DFT results

DFT (PBEsol) predicts that MgNa2Br2Cl2 in I4/mmm has an average volume per atom of 25.7 Å3/atom.